First-principles data

compound & space group & system & method & remark & result \\
\hline
Hf$_{2}$ZrRh$_{6}$Ga$_{3}$ & Immm, no. 71 & - & PET-MAD-S 1.6 (machine-learned potential) & - & E$_{f}$ -0.9 eV per atom \\
SrCu2O3 & Pmmn & -0.5% uniaxial strain along [001] & r2SCAN & doubtful: the result may have an error that comes from the set-up or the analysis; without LO-TO splitting & highest optical phonon frequency at Γ 595 cm^-1 \\